[RPBE against the same mixture relaxed again] Sn2GeAs2 [R-3m], compare: mixture: energy in RPBE above the mixture of its competing phases = 94 meV per atom
[RPBE against the same mixture] NaSrMg [P3m1], compare: mixture: energy in RPBE above the mixture of its competing phases = 32 meV per atom
[RPBE against the same mixture relaxed again] La4InS3 [Pm-3m], compare: mixture: energy in RPBE above the mixture of its competing phases = 101 meV per atom
[RPBE against the same mixture relaxed again] Hf2ZnGe2As2 [P-4m2], compare: mixture: energy in RPBE above the mixture of its competing phases = 42 meV per atom